## Sr3Pd8Au in #12, neutral palladium antisite on the strontium site (16-fold site), 36-atom supercell
r²SCAN results
density of states within about 0.4 eV of the Fermi level: 0.711 states/eV per atom

## La3ScZn4 in P4/mmm, Ti substituting for Sc, 1 in 4
HSE06 results
density of states within about 0.4 eV of the Fermi level: 0.794 states/eV per atom

## ordered Ta0.6Nb0.4C in #71, neutral vacancy on the tantalum sublattice (site 1 of 2), 50-atom supercell
AM05 results
density of states within about 0.4 eV of the Fermi level: 0.303 states/eV per atom

## MgLu3Rh3Zn2 in Amm2
r²SCAN results
density of states within about 0.4 eV of the Fermi level: 0.474 states/eV per atom

## delafossite PdCoO2 in R-3m, Sc substituting for Co, 1 in 7
LDA results
density of states within about 0.4 eV of the Fermi level: 0.415 states/eV per atom

## ZrTi2Pt9 in #123
r²SCAN results
remark: doubtful: the average over energy may be far from the value at the Fermi level itself, and can even change the other way
density of states within about 0.4 eV of the Fermi level: 0.505 states/eV per atom

## Sr5Zn6 in C2/m, Li substituting for Zn (site 3 of 3), 1 in 18
vdW-DF-cx results
density of states within about 0.4 eV of the Fermi level: 0.828 states/eV per atom

## zeta-Cu10Sn3 in #176, antimony atom occupying a tin lattice site, 1 of 6 replaced
optB86b-vdW results
density of states within about 0.4 eV of the Fermi level: 0.242 states/eV per atom

## HfTi4Al2C3 in #166, neutral aluminum antisite on the carbon site (next to 6 Ti), 40-atom supercell
r²SCAN results
density of states within about 0.4 eV of the Fermi level: 0.360 states/eV per atom

## Sc3O in #182
LDA results
density of states within about 0.4 eV of the Fermi level: 1.280 states/eV per atom

## ScHf2Pt2 in P4/mbm, neutral Pt vacancy, 30-atom cell
LDA results
density of states within about 0.4 eV of the Fermi level: 1.043 states/eV per atom

## HfZrPd12In2 in I4/mmm
AM05 results
density of states within about 0.4 eV of the Fermi level: 0.469 states/eV per atom